formula	case	functional	remark	result
gaseous WCl5(OEt)	name: pentachloro(ethoxo)tungsten	G0W0@ωB97X-D3(BJ)//ωB97X-D3(BJ)	not checked against measurements	binding energy of occupied level 7 (counted from the highest, with levels of like energy grouped) 13.6 eV; binding energy of occupied level 8 (counted from the highest, with levels of like energy grouped) 14.0 eV; binding energy of occupied level 9 (counted from the highest, with levels of like energy grouped) 14.1 eV; binding energy of occupied level 10 (counted from the highest, with levels of like energy grouped) 14.5 eV; binding energy of occupied level 11 (counted from the highest, with levels of like energy grouped) 14.7 eV; binding energy of occupied level 12 (counted from the highest, with levels of like energy grouped) 14.8 eV
aqueous ligand exchange reaction [SiO2(OH)2]²⁻ + C6H6O3 → [SiO2(C6H5O3)(OH)]²⁻ + H2O	ligand, in any protonation state: maltolate	PBE0-D3(BJ)/SMD//B3LYP-D4 with no outer waters	not checked against measurements, and ωB97M-V/SMD's mean absolute error on binding constants is 9.3 log units	log10 of the equilibrium constant at 25 °C -2.4